Calculated properties

formula, space group, system, method, result
cubic CoV, "Pm3̄m, cubic", on the lattice of VRu, LAK, mean density of states in a window of roughly ±0.2 eV centred on EF 0.340 states/eV per atom; mean Fermi velocity ⟨vF⟩ 2.563 10⁵ m/s; spin polarization near the Fermi level 85.24 %; max. atomic spin moment ms 1.874 μ_B
In4N2AsSb, Pmm2, -, PBEsol, "mean density of states in a window of roughly ±0.2 eV centred on EF 0.242 states/eV per atom; GH 20.54 GPa; Hill Young's modulus EH 56.51 GPa; Poisson's ratio (Voigt–Reuss–Hill average) 0.376; hardness (Vickers, empirical estimate) 3.101 GPa; longitudinal sound velocity vl (polycrystalline) 4.026 km s⁻¹"
Ti4CuAg, P4/mmm, on the lattice of Ti4AuAg, HSE06, mean density of states in a window of roughly ±0.2 eV centred on EF 0.401 states/eV per atom
hexagonal ScHf₂N, "P6₃/mmc, hexagonal", -, r2SCAN+SOC, mean density of states in a window of roughly ±0.2 eV centred on EF 0.771 states/eV per atom
Zr2BiSb, R3m, -0.75% uniaxial strain along [0001], AM05, mean density of states in a window of roughly ±0.2 eV centred on EF 0.313 states/eV per atom; mean Fermi velocity ⟨vF⟩ 2.944 10⁵ m/s
Y2ZnIn, P4/mmm, -2.4% uniaxial strain along [001], PBEsol, "mean density of states in a window of roughly ±0.2 eV centred on EF 0.718 states/eV per atom; mean Fermi velocity ⟨vF⟩ 3.025 10⁵ m/s; strain energy per atom 2.066 meV atom⁻¹; σ (uniaxial, tension positive) -1.369 GPa"
tetragonal Zn₃AuIr₂, "P4/mmm, tetragonal", -, HSE06, mean density of states in a window of roughly ±0.2 eV centred on EF 0.196 states/eV per atom; GH 78.78 GPa; Hill Young's modulus EH 206.5 GPa; c11 254.1 GPa; c12 149.7 GPa; c13 140.6 GPa
hexagonal GaCuPt, "P6₃/mmc, hexagonal", -, rev-vdW-DF2, mean density of states in a window of roughly ±0.2 eV centred on EF 0.297 states/eV per atom